First-principles data

According to BEEF-vdW on rev-vdW-DF2 geometries, an ordered monolayer of the phosphonic acid C8H19O3P (R-PO(OH)2 → RPO3* + H2, R = octyl) on bare Rh(111) (remark: not checked against measurements; a small difference, which magnifies errors) has a ΔE per added molecule (3.22 → 4.02 molecules/nm², ΔE < 0 favorable) of -0.6 eV and a ΔE per added molecule (4.02 → 4.60 molecules/nm², ΔE < 0 favorable) of 0.5 eV.
According to HSE06, a Si atom (bonded to 1 H at 1.67 Å and 4 Si at 2.34 to 2.47 Å; bonded to the added H; 6.5 Å into the Si from the interface) at interstitial H (charge -1; 7.4 Å into the Si from the interface) in a stack of Si4O5N2 on Si(001) (remark: one small model of the interface) has a ground-state intrinsic atomic orbital (IAO) charge on the silicon atom of 0.09 e.
According to r²SCAN molecular dynamics, a PKA on the Te sublattice of Sb2Te3 (antimony tritelluride) (tetradymite structure, PKA bonded to 3 Sb, 140-atom supercell at 0 K, r2SCAN+rVV10 lattice, recoil along [0.93 -1 0.07 0.06], 19° from the nearest bond direction, impact parameter 1.0 Å with the Sb atom 2.8 Å ahead, single trajectory at 18.8 eV recoil energy) has a final number of antimony vacancies (V_Sb) of 0.00, a final number of tellurium vacancies (V_Te) of 1, a number of displaced atoms remaining (interstitial, off-site or antisite) of 2, a number of atoms that replaced another atom of the same element of 0.00 and a final distance of the primary recoil atom from its original lattice site of 4.4 Å.
At the r²SCAN+rVV10//rev-vdW-DF2 level, the reaction Ta((CH3)3CN)(N(CH3)2)3(NH3)* → Ta((CH3)3CN)(HN(CH3)2)(N(CH3)2)2(NH2)* on N-terminated ε-TaN(10-11) (remark: this method puts whole depositions too far uphill; a pose with a barely broken bond is lower) shows a surface reaction energy ΔE, each adsorbate in its own cell of -0.70 eV.
According to PBEsol on HSE06 geometries, Sn on Hf's site next to Y on Hf's site in monoclinic HfO2 [P21/c] (charge +1, spin 1, about C1 symmetry, nucleus: Hf with 7 O at 2.01 to 2.34 Å, 3.8 Å from the atom with the most spin) has a Voronoi atomic spin population ρ of -0.012 electrons.
At the HSE06 on r²SCAN geometries level, a Ga atom (bonded to 5 O; 3.29 Å from the defect) at an O vacancy with one H 2.1 Å away (charge -1; as H on metal; the missing O was bonded to 1 Ga and 2 Zn; the metals nearest to the vacant site are Zn at 1.4 Å, Ga at 1.6 Å, Zn at 2.8 Å, Zn at 3.4 Å and Zn at 3.6 Å) in InGaZnO4 in the amorphous state (remark: such values missed their lab check; a learned potential made the glass; metals trap two of the electrons, and in HSE06 such forms are almost never as stable as charge +1) shows a gallium-71 quadrupolar coupling C_Q of -17.4 MHz.
According to r²SCAN+rVV10, the etch step *W + *OH + HCl(g) → *W-Cl + H2O(g) (HCl turning OH into H2O; once the site has reacted with 1 HCl) on half-monolayer (2×1) O adlayer in threefold sites on W(110) (surface unit cell of 1.13 nm²) (remark: not checked against measurements; other bonds change too) has a ΔE_rxn (separated reactants → separated products, most favourable site found) of -0.46 eV.
At the DD-r²SCAN level, the Mg-vacancy pair (Mg_Hf–V_O) in ordered Hf0.5Zr0.5O2 [Pc] (on the O sublattice with 2 Hf and 1 Zr neighbours, average bond length 2.11 Å, total magnetization 1 μB for q = -1 and 0 μB for q = -2, in a metastable structure at q = -2) (remark: such barriers missed their lab check, and real ones can be far lower) shows a classical electron-capture energy barrier from the crossing of the configuration-coordinate curves, initial charge -1 of 0.02 eV and a ΔEb for e⁻ capture (Marcus), initial charge state -1 of 0.01 eV.
At the r²SCAN+rVV10 level, Si,Ce-codoped polar orthorhombic Hf0.5Zr0.5O2 (Pca2₁) with 3.12% Si and 3.12% Ce on the cation sites (zero stress, single Hf15Zr15SiCeO64 SQS, homogeneous polarization switching via Pbcm, O ions crossing the cation planes) (remark: not checked against measurements) shows a polarisation switching barrier of 158.7 meV per formula unit, an energy offset of the reversed-polarization state from the starting state, without dopant migration of 5.8 meV per formula unit and a spontaneous polarisation along c, taken as half the switched charge of 72.4 μC cm⁻².
According to rev-vdW-DF2, the band of the O-H stretch of weakly hydrogen-bonded OH bonded to Si (the higher in wavenumber of 2 such; 2 modes per cell) at the reacting site before the step O-H* + Mo(NtBu)2(NMe2)2 → O-Mo(NtBu)2(NMe2)* + HNMe2 on hydroxylated α-cristobalite SiO2(101) (single silanols, 4.9 OH/nm²) (1.6 nm² supercell) (remark: such values missed their lab check in r2SCAN+rVV10) has an intensity-weighted mean harmonic frequency of 3622 cm^-1.
At the TASK on r²SCAN+rVV10 geometries level, 2H-MoS2 (P63/mmc) with a substitutional O_S density of 3.7×10²⁰ cm⁻³ (1% of the S sublattice) (bulk layered structure, periodically repeated neutral impurities, r2SCAN+rVV10 lattice of the pure host, spin-orbit coupling not included) (remark: not checked against measurements) shows a CB velocity ratio (doped/undoped, corrected for zone folding, at the EF expected for 1 e⁻ per dopant) of 1.02, an unfolded conduction-band spectral weight at the Fermi level expected for one electron per dopant of 81 %, a site-projected CB weight on O (at the filling level for 1 electron/dopant) of 0.2 % and a conduction-band character from the original atom on the dopant site before substitution, at the one-electron-per-dopant Fermi level of 0.3 %.
At the LDA level, ZrO2:(Ta,N) in the polar Pca2₁ phase, 6.25% cation-site Ta and 3.12% anion-site N (stress-free, single Zr30Ta2O62N2 special quasirandom structure, lowest-barrier path found without constraints for polarization reversal in 32 formula units) (remark: not checked against measurements) shows a polarisation switching barrier of 38.9 meV per formula unit.
According to binary-encounter-Bethe (BEB) theory on G0W0 levels//ωB97X-D3(BJ), gaseous SiMe2Cl2 (name: dichlorodimethylsilane) (remark: not checked against measurements) has a Maxwellian electron-impact ionization rate coefficient at Te = 2 eV of 2.4e-16 m³/s, a Maxwellian electron-impact ionization rate coefficient at Te = 3 eV of 2.5e-15 m³/s, a Maxwellian electron-impact ionization rate coefficient at Te = 5 eV of 1.9e-14 m³/s and a Maxwellian electron-impact ionization rate coefficient at Te = 10 eV of 1.1e-13 m³/s.
According to rev-vdW-DF2, a chemisorbed atomic N layer on the Pt(111) surface (nitrogen coverage 10.6 nm⁻²) (remark: this method missed its lab check on pure metals; metastable, as a structure with two adatoms bonded lies lower) has an average N adsorption energy referenced to gaseous NH3 less 3/2 H2, negative if exothermic of 1.91 eV.
According to TASK, interstitial hydrogen near the interface between amorphous Al2O3 and bixbyite In2O3(001) (d = 4.9 Å from interface 2 into a-Al2O3, bonding: 1 O (q = +1), 2 Al (q = -1)) (remark: one site in one model; a metastable level in HSE06; its depth differs with its charge; the same calculation in HSE06 missed its lab check) has an ε(0/-1) above EV of bixbyite In2O3 of 1.63 eV.
According to r²SCAN with half a core hole, the mean spectrum of 8 random O atoms in a-GaZnO (Ga:Zn = 1:2) (no defects, quench #7, broadening = 1 eV, energy calibrated to expt. ZnO peak) (remark: not checked against measurements; a learned potential made the glass) has an absorption cross-section at the only O K-edge peak of 1.12 Mb.